Q: What does transition-state theory on RPBE with r2SCAN+rVV10's prefactor give for isolated Ta(ads) on biaxially strained Al(111) (ε = −3%, compressive) (remark: not checked against measurements; the adatom is metastable, as it's lower once it enters or rearranges the surface)?
A: The k_hop per path along the easiest direction (T = 25 °C) is 580 s⁻¹, the k_hop per path along the easiest direction (T = 100 °C) is 53000 s⁻¹, the k_hop per path along the easiest direction (T = 250 °C) is 9e+06 s⁻¹ and the k_hop per path along the easiest direction (T = 400 °C) is 1.6e+08 s⁻¹.

Task: estimate the RPBE//rev-vdW-DF2 result for SiH(CH3)3 adsorbed on Mo(110) precovered with 2.3 (Cp) per nm² (1.75 nm² cell) (remark: the same calculation in rev-vdW-DF2 missed its lab check on clean surfaces; an adsorbed state may be short-lived).
Answer: adsorption energy E_ads (negative = bound) 0.58 eV

Task: estimate the rev-vdW-DF2//r2SCAN+rVV10 result for the etch step (*Ge)3GeF + H2O(g) → (*Ge)2GeF(OH) + *GeH (H2O breaking the Ge-Ge back bond) on Ge(111):F with one F per top Ge (1.25 nm² cell) (remark: not checked against measurements).
Answer: E_ads before reaction (negative = bound) -0.46 eV and ΔE from the separated reactants to the product 0.58 eV

Q: What does HSE06 (partly with r2SCAN force constants) + T-matrix give for a F-on-P substitution (F_P) in zincblende AlP in F-43m (charge +2, F relaxed off the site) (remark: not checked against measurements; the defect's scattering is probably a little low; a charged defect's resonance can depend on the cell's size)?
A: The lowest-lying phonon scattering resonance frequency, phase-shift derived, sharp or broad is 6.5 THz.

Q: What does r2SCAN ΔSCF give for an O atom (neighbours In at 2.15 Å (which has 5 O), In at 2.15 Å (6 O), In at 2.15 Å (5 O)) in amorphous indium gallium oxide with an atomic In:Ga ratio of 1:1 (defect-free, quenched sample 6) (remark: not checked against measurements; a learned potential made the glass)?
A: The core-electron binding energy shift ΔCEBE of O 1s from the O mean in the defect-free film is -0.35 eV.

Q: What does CCSD(T)//ωB97X-D3(BJ) give for the gas-phase dissociative electron attachment e⁻ + SbCl3(OMe2) → SbCl2(OMe2)⁻ (as loosely held pieces) + Cl (remark: not checked against measurements; a ground state's spin is unsure)?
A: The reaction threshold energy from thermochemistry at 0 K is 1.55 eV.

Task: estimate the HSE06 on r2SCAN geometries result for an O atom (bonded to 1 In and 2 Ga; 2.87 Å from the defect) at an O vacancy (charge +2; the missing O was bonded to 3 Ga; nearest metals Ga at 2.1 Å, Ga at 2.3 Å, Ga at 2.7 Å, Ga at 2.7 Å and Ga at 3.8 Å) in amorphous indium gallium oxide with an atomic In:Ga ratio of 1:5 (remark: such values missed their lab check; a learned potential made the glass; the sign means little, as η is near 1).
Answer: NQCC C_Q for ¹⁷O 5.68 MHz

Q: What does optB88-vdW//rev-vdW-DF2 give for CH3OH(ads) → CH2OH(ads) + H(ads) on Ru(10-15) at a C2H5 precoverage of 5.9 nm⁻² (1.35 nm² cell) (remark: not checked against measurements; the layer rearranges into a higher form than its reference, and a lower one may exist; the layer rearranges into a lower form than its reference; the layer has a lower arrangement that the search missed; the search may have missed a lower arrangement of the layer)?
A: The energy of reaction with all species adsorbed separately is 0.21 eV.